Task: estimate the AMSET without the carriers' screening of phonons (r²SCAN's bands fitted to HSE06's, with spin-orbit coupling) result for Ag2ZnGeTe4 [Pc].
Answer: polar optical phonon (POP) fraction of intrinsic electron scattering at 300 K 84 %, n-type power factor anisotropy at 300 K (AMSET, best-axis peak over worst-axis value at the same doping) 1.9, AMSET-calculated best-axis power factor (PF) at 300 K, maximized over electron concentration 15.8 μW/(cm K²), σ (AMSET, n_e = 10¹⁹ cm⁻³, T = 300 K) 271 S/cm and μ_n from AMSET at 300 K and 10¹⁹ electrons/cm³ 169 cm²/Vs

Q: What does r2SCAN give for BeSiN2 [Pmc21]?
A: The highest principal lattice thermal conductivity (LTC) at 300 K from an r2SCAN phonon BTE calculation is 275.09 W/m-K.

Q: What does r2SCAN give for Ti3Co2Cu2Sb4 [R-3m]?
A: The maximum local magnetic moment is 0.32 μB, the magnetization is 0.00 T, the magnitude of the spin polarisation P at the Fermi energy is 0.00 % and the lowest energy among non-FM spin configurations, referenced to FM is -7 meV per magnetic atom.

Task: estimate the r2SCAN result for Cs6ZnTl6Ge6 [R-3].
Answer: calculated density 5.55 g/cm3, energy above the convex hull of competing phases 32 meV per atom and cohesive energy 2.36 eV per atom

Q: What does r2SCAN give for a (0001)-oriented surface of Li2MgGa4 [P63/mmc]?
A: The work function Φ is 3.1 eV.

Q: What does HSE06 with spin-orbit coupling where it matters, at 300 K give for Al3BC [P63/mmc]?
A: The electron density-of-states effective mass (HSE06) is 0.65 mₑ.

Q: What does r²SCANh give for Na2LiSrCa2Mg3Sb2PTe3 [Cm]?
A: The V/N is 28 Å3/atom.

Q: What does r²SCAN+U give for VO2(M1) [P21/c] (no spin)?
A: The formation enthalpy is -2.4 eV per atom.
In experiments on VO2 (P21/c), the formation enthalpy is -714.1 kJ/mol, or -2.467 eV/atom (298 K).

Q: What does r²SCAN+rVV10 give for Sn4Se3S [R-3m]?
A: The energy above the convex hull of competing phases is 69 meV per atom.

Task: estimate the r2SCAN result for La2MgO4 [Pbcm].
Answer: bulk elastic modulus 117 GPa

Task: estimate the r²SCAN+rVV10 result for LiRaN [P213].
Answer: formation enthalpy -0.4 eV per atom

Q: What does r2SCAN give for LiMo3N4 [P63/mmc]?
A: The calculated density is 7.49 g/cm3, the energy above the convex hull of competing phases is 50 meV per atom, the cohesive energy is 5.38 eV per atom and the DOS at E_F is 0.36 per eV per atom.

Task: estimate the r²SCAN+rVV10 result for Na3Cu3SeS2 [Pmmn].
Answer: bulk elastic modulus 54 GPa

Q: What does perturbation theory (r²SCAN) give for Na2InAlSn4 [P21] (temperature: 900, bands: hse06, carriers: electrons, doping: 19)?
A: The high-frequency dielectric constant used as input to AMSET is 19.1.

Q: What does r²SCAN+rVV10 give for Ca2ZrNbO6 [P21/c]?
A: The majority-minus-minority spin polarisation of the current is 0.00 %, the root-mean-square band velocity at E_F is 1.35 10⁵ m/s, the minimum plasma frequency over all directions is 0.48 eV, the product of bulk resistivity and electron mean free path is 231.9 10⁻¹⁶ Ω m², the ρλ figure of merit along the optimum axis is 183.6 10⁻¹⁶ Ω m² and the highest ρλ among the transport axes is 354.1 10⁻¹⁶ Ω m².

Task: estimate the r²SCAN+rVV10 result for ZnSnN2 [P-4m2] (temperature: 300).
Answer: highest principal lattice thermal conductivity (LTC) at 300 K from an r2SCAN phonon BTE calculation 70.48 W/m-K, isotopically pure average lattice thermal conductivity at 300 K (r2SCAN, BTE) 80.02 W/m-K, four-phonon scattering fraction for heat-carrying modes at 300 K from the Boltzmann transport equation with r2SCAN 5.7 %, Λ at κ_cum/κ_L = 0.5 (r2SCAN phonon BTE, 300 K) 169.4 nm, lattice thermal conductivity along the a axis at 300 K from the Boltzmann transport equation with r2SCAN 70.48 W/m-K and r2SCAN lattice thermal conductivity κ_L in the b direction at 300 K from the phonon Boltzmann equation 70.48 W/m-K